DFT results

bare W(110) surface, reaction [C4H10O3P]* + Mo(CO)6 → [C4H10O3P]Mo(CO)5* + CO at a full inhibitor layer of butylphosphonic acid (bound by BuPO3H2 → PC4H10O3* + ½ H2; 5.4 per nm²), less one molecule per cell,, 1.48 nm² cell | optB88-vdW//r2SCAN+rVV10 (remark: not checked against measurements; a higher saddle may lie on the way; from a constrained structure, not a true saddle; the reference layer relaxed to a lower form) | E_TS − E(separated reactants): 1.11 eV | activation energy from the adsorbed state: 1.82 eV
OH-terminated amorphous SiO2 (4.1 OH nm⁻²), reaction [C4H12NSi]* + Ru(chd)(CO)3 → [C4H12NSi]Ru(chd)(CO)2* + CO (Ru(chd)(CO)3 = tricarbonyl(1,3-cyclohexadiene)ruthenium) at a full inhibitor layer of bis(dimethylamino)dimethylsilane (bound by SiMe2(NMe2)2 + H* → SiC4H12N* + C2H7N; 2.1 per nm²), 1.45 nm² cell | ωB97M-V//r2SCAN+rVV10 (remark: not checked against measurements; an unconfirmed saddle; one patch of a glass that a learned potential made; the slab has a lower form) | E_TS − E(separated reactants): 1.08 eV | activation energy from the adsorbed state: 1.89 eV
bare Ru(0001) surface, reaction Hf(NMe2)4 → C8H23HfN4* + H* (by C-H scission; Hf(NMe2)4 = tetrakis(dimethylamido)hafnium) at a full inhibitor layer of (dimethylamino)trimethylsilane (bound by SiMe3(NMe2) → SiC5H14N* + ½ H2; 1.9 per nm²), 1.57 nm² cell | rev-vdW-DF2//r2SCAN+rVV10 (remark: not checked against measurements; the inhibitors move aside, over an unknown barrier) | E_TS − E(separated reactants): 0.54 eV | activation energy from the adsorbed state: 1.12 eV | inhibitor-induced shift in transition-state energy (inhibited minus uninhibited surface, each at its best site): 3.37 eV | reaction energy from the separated reactants to the adsorbed products: -0.05 eV
amorphous Al2O3 with 7.2 OH per nm², reaction O-H* + WCl5 → O-WCl4* + HCl at a full inhibitor layer of bis(dimethylamino)dimethylsilane (bound by SiMe2(NMe2)2 + H* → SiC4H12N* + C2H7N; 1.8 per nm²), 1.11 nm² cell | HSE06-D3(BJ)//r2SCAN+rVV10 (remark: not checked against measurements; one patch of a glass that a learned potential made; the slab has a lower form; the top may be a constrained point on the way into the layer) | E_TS − E(separated reactants): -0.55 eV | inhibitor-induced shift in transition-state energy (inhibited minus uninhibited surface, each at its best site): 0.99 eV
adsorbate-free amorphous HfO2, reaction [C2H6N]* + MoCl5 → Cl* + [C2H6N]MoCl4* at a full inhibitor layer of (dimethylamino)trimethylsilane (bound by SiMe3(NMe2) → SiC3H9* + C2H6N*; 0.8 per nm²), 1.19 nm² cell | r2SCAN+rVV10 (remark: not checked against measurements; from a constrained structure, not a true saddle; one patch of a glass that a learned potential made; the true top may be higher) | E_TS − E(separated reactants): -1.23 eV | activation energy from the adsorbed state: 1.89 eV
bare TiN(100), reaction Ru(PhEt)(Et-chd) → Ru(PhEt)* + Et-chd* (Ru(PhEt)(Et-chd) = (1-ethyl-1,4-cyclohexadiene)(ethylbenzene)ruthenium) at a full inhibitor layer of butanal (bound by butanal → C4H7O* + ½ H2; 5.6 per nm²), 1.78 nm² cell | optB88-vdW//r2SCAN+rVV10 (remark: not checked against measurements; from a constrained structure, not a true saddle; its electronic state is in doubt) | E_TS − E(separated reactants): 4.77 eV | activation energy from the adsorbed state: 5.62 eV | inhibitor-induced shift in transition-state energy (inhibited minus uninhibited surface, each at its best site): 4.79 eV
amorphous Si3N4 surface with 4.3 NH2 nm⁻² and 4.3 NH nm⁻², reaction N-H* + HfCp2Me2 → N-Hf(C5H5)2Me* + CH4 (HfCp2Me2 = bis(cyclopentadienyl)dimethylhafnium) at a full inhibitor layer of butanal (bound by butanal → C4H8O*; 0.9 per nm²), 1.16 nm² cell | HSE06-D3(BJ)//r2SCAN+rVV10 (remark: not checked against measurements; its edge-sharing tetrahedra may be unusually reactive; one patch of a glass that a learned potential made; the slab has a lower form) | E_TS − E(separated reactants): -0.08 eV | activation energy from the adsorbed state: 0.91 eV | inhibitor-induced shift in transition-state energy (inhibited minus uninhibited surface, each at its best site): -0.01 eV | reaction energy from the separated reactants to the adsorbed products: -2.02 eV | overall energy change of reaction from isolated reactants to isolated products: -1.84 eV